Simulation summary

At the r²SCAN+rVV10 level, a Cl atom (in Cl3OW; bonded to W, and to 3 Mo of the surface) of reacted WOCl4 (split into Cl3OW (on Mo) and Cl (on Mo)) on clean Mo(110) (at a coverage of 0.89/nm²) (remark: other products may be lower) shows a bond length Cl-W of 2.79 Å, a shortest bond length Cl-Mo (to the surface) of 2.53 Å, a longest bond length Cl-Mo (to the surface) of 2.64 Å and a height above the adsorbate-free surface's top heavy atom of 2.0 Å.